{"compound": "Sr2Ti2O3Se3", "space_group": "Cmmm", "method": "PET-MAD-S 1.6 (machine-learned potential)", "volume [Å^3/atom]": 18.4}
{"compound": "4H-SiC", "system": "+0.8% [1-100] uniaxial strain", "measured": "unstrained SiC (3C, F-43m): smallest direct gap = 6.0 eV (298 K)", "method": "PBE0@PBE", "calculated direct band gap [eV]": 5.040}